tetragonal Nb$_2$IrRh (P4/mmm), Ta incorporated on the Nb sublattice ($\mathrm{Ta_{Nb}}$), substitution level 1/16
functional: DFT (PBEsol)
density of states within about 0.4 eV of the Fermi level: 0.808 states/eV per atom

tetragonal Y$_3$Si$_2$ (P4/mbm), Al incorporated on the Si sublattice ($\mathrm{Al_{Si}}$), doped with 25% aluminum
functional: SCAN
density of states within about 0.4 eV of the Fermi level: 0.778 states/eV per atom